Calculated properties

Crystal, Case, Method, Remark, Binding energy (positive if bound) relative to 4 separate atoms of interstitial H 6.8 Å into the 4H-SiC (Fermi level at the VBM of 4H-SiC) [eV], Binding energy (positive if bound) relative to 4 separate atoms of interstitial H 6.8 Å into the 4H-SiC (Fermi level at mid-gap of 4H-SiC) [eV]
Si vacancy with added 4 H near the interface of SiO2 on 4H-SiC(11-20), Δz = 2.3 Å into 4H-SiC from interface 1, HSE06, one site in one model; the defect moves or rebonds away from this site; its rebonding leaves an atom further out short of a bond; not checked against measurements, 5.08, 14.02